Computed values

transition-state theory on rev-vdW-DF2//r2SCAN+rVV10 (no better than guessing on published processes) gives the initial uptake of MoF6 with no inhibitor on bare Mo(110) versus amorphous Si2N2O with 1.7 NH2, 3.4 OH and 3.4 NH per nm² (precursor partial pressure 10 Pa) (remark: this method missed its lab check on sticking probabilities; first steps on ideal surfaces, not a film's selectivity; one patch of a glass that a learned potential made; the slab has a lower form; this approach missed its lab check on selectivity; uptake on Mo(110) may be too high) a decadic logarithm of the uptake rate ratio r(Mo(110))/r(Si₂N₂O) at 250 °C of 3.3, a decadic logarithm of the uptake rate ratio r(Mo(110))/r(Si₂N₂O) at 400 °C of 3.7 and a decadic logarithm of the uptake rate ratio r(Mo(110))/r(Si₂N₂O) at 550 °C of 4.0.